DFT results

La4O4TeSe (P-3m1, No. 164), As-on-Se substitution; the study of a defect (r²SCAN, against HSE06's band edges); formation energy of the defect with the Fermi level at mid-gap, under growth conditions that favour it: -0.16 eV